Simulation summary

r2SCAN meta-GGA gives hexagonal zirconium iridium boride ZrIr₃B₄ (P6₃/m) a calculated band gap Eg of 0.00 eV.

r2SCAN meta-GGA gives hexagonal Ho₅Ge₃C (P6₃/mcm) a real part of the dielectric function at 633 nm of 6.8 and an Im(ε) at 633 nm of 13.